ferroelectric o-phase (Pca21) HfO2 (001) layer between two grounded O-terminated IrO2 (100) contacts, 8 cation planes thick, rutile IrO2 strained to fit the film, abrupt single-domain model, polarization counted from cubic fluorite, polarized from bottom to top, with one O moved from the film's outermost layer into the electrode at the top interface, one per 79 Å², neutral cell, planes counted from the interface that the polarization points away from by r²SCAN+rVV10 (remark: not checked against measurements; the electrode is strained by up to 5.1%; the film became distorted at an interface) → layer-resolved defect-induced band shift vs. EF (cation layer 7) 0.07 eV, layer-resolved defect-induced band shift vs. EF (cation layer 8) 0.06 eV